Computed values

the reaction Hf(CH3O)(MeCp)2(CH3)(NH2)* + H* → Hf(CH3O)(MeCp)2(NH2)* + CH4* on Hf/N-terminated HfN(100) was studied in r²SCAN+rVV10//rev-vdW-DF2 (remark: the same calculation in rev-vdW-DF2 missed its lab check; a lower path, on which other bonds change too, may exist; further bonds break past the saddle), where its activation barrier with respect to the separately adsorbed reactants equals 2.21 eV.
the elementary step SiCH3(ads) + H(ads) → CH4(ads) + Si(ads) on Pt(111) was studied in RPBE//rev-vdW-DF2, where its activation barrier with respect to the separately adsorbed reactants equals 2.18 eV.
the reaction ScBr3* + Si* → ScBr2* + SiBr* on Sc/Si-terminated ScSi(010) (axes c < a < b) was studied in rev-vdW-DF2 (remark: this method missed its lab check), where its activation barrier with respect to the separately adsorbed reactants equals 1.71 eV.
Within r²SCAN+rVV10//rev-vdW-DF2, the reaction Cu(C2H5)* + H* → Cu* + C2H6* on Al/Cu-terminated θ-CuAl2(101) (remark: the same calculation in rev-vdW-DF2 missed its lab check) is found to have an activation barrier with respect to the separately adsorbed reactants of 1.27 eV.